First-principles data

Al(N(CH3)2)2* + RuCl2(CO)3* → Al(N(CH3)2)2Cl* + RuCl(CO)3* on the Al-terminated RuAl(100) surface by optB88-vdW//rev-vdW-DF2 (remark: the same calculation in rev-vdW-DF2 missed its lab check; close to its periodic image, so may depend on the cell's size; a lower path, on which other bonds change too, may exist; a lower minimum lies just before the saddle) → activation barrier from the separately adsorbed reactants 0.13 eV
isolated system of one neutral tantalum atom and one neutral bismuth atom, lowest electronic state found, head-on collision, by centre-of-mass energy by scalar-relativistic CCSD(T) (remark: not checked against measurements) → distance of closest approach (at 300 eV) 1.037 Å
otherwise H-passivated Si(001)-2×1 surface, reaction AsH3(g) → AsH2* + H* (dissociative adsorption; AsH2 goes to the Si atom and H to the Ge atom) at the two atoms of one dimer (bare Si and bare Ge), 2.36 nm² cell by transition-state theory on r2SCAN+rVV10 (remark: this method missed its lab check on barriers) → log10 of the rate constant of crossing the barrier in s⁻¹ (from the adsorbed state, 800 °C) 10.2, log10 of the rate constant of crossing the barrier in s⁻¹ (from the adsorbed state, 1000 °C) 10.6
hydroxylated alpha-Al2O3 (0001) surface with 15.3 bridging OH groups per square nanometre, reaction O-H* + Ir(acac)3 → O-Ir(acac)2* + Hacac (first ligand exchange), 1.37 nm² cell by HSE06-D3(BJ)//r2SCAN+rVV10 (remark: not checked against measurements) → desorption energy of the gaseous product 1.50 eV